DFT results

Hf4FeAl (space group P4/mcc); r2SCAN; volume per atom 19.4 Å³/atom
Rb2ReS4 (space group Pnma); r2SCAN+rVV10; volume per atom 29.0 Å³/atom
Ba2Pt12Ga7 (space group P-6); r2SCAN; volume per atom 17.5 Å³/atom
Rb2LiAlAs2 (space group Ibam); r2SCAN+rVV10; volume per atom 26.3 Å³/atom